formula & symmetry & case & theory & remark & result \\
\hline
Pt(CH$_2$CHCH)* fragmentation yielding Pt* and CH$_2$CHCH* on PtSi(011) with Si as the terminating layer (crystal axes b < a < c) & - & - & harmonic transition-state theory on r2SCAN+rVV10//rev-vdW-DF2 & the same calculation in rev-vdW-DF2 missed its lab check on barriers & log10 k$_f$(200 °C) in s⁻¹ 10.9; log10 k$_f$(300 °C) in s⁻¹ 11.3; log10 k$_f$(400 °C) in s⁻¹ 11.6; base-10 logarithm of the per-site reverse rate constant in s⁻¹ at 300 °C and unit coverages 11.3 \\
Y$_3$Pt$_2$Ga$_9$ & #71 & r2SCAN-relaxed structure, a < b < c & r2SCAN + Boltzmann transport with a constant mean free path & this method missed its lab check; so anisotropic that a polycrystal's value can lie far from the mean & single-band carrier concentration at 295 K from the absolute value of the mean R$_H$ 4.10 ×10²² cm⁻³; Hall mobility at 295 K normalized to a 1 nm mean free path 0.745 cm²/Vs \\
individual He atom on a suspended single-layer h-BN membrane with an isolated nitrogen monovacancy & - & the relaxed defect's two sides differ, and one is called the upper & RPBE-D3(0) on r2SCAN+rVV10 geometries & r2SCAN+rVV10 missed its lab check on the few such cases measured; partly strain, at r2SCAN+rVV10's lattice constant & permeation transition-state energy relative to the gas phase 3.66 eV; barrier to pass through the sheet from its physisorption well on the upper side 3.68 eV \\
isolated neutral N–In atom pair & - & lowest-energy electronic solution found, vs. two non-interacting atoms & scalar-relativistic Hartree-Fock & not checked against measurements & interaction potential at an internuclear distance of 1 Å 56.53 eV; interaction potential at an internuclear distance of 1.1 Å 36.79 eV; interaction potential at an internuclear distance of 1.2 Å 24.18 eV; interaction potential at an internuclear distance of 1.3 Å 15.97 eV; interaction potential at an internuclear distance of 1.4 Å 10.42 eV; interaction potential at an internuclear distance of 1.5 Å 6.750 eV \\